Simulation summary

Q: What does RPBE give for P at the Σ11 (113)[1-10] symmetric tilt grain boundary in fcc Cu (1.18 solute atoms per nm²) (remark: the same calculation in r2SCAN missed its lab check)?
A: The ΔE_seg of the lowest-energy segregation site vs. the most stable bulk Cu site (negative = favourable) is -0.20 eV.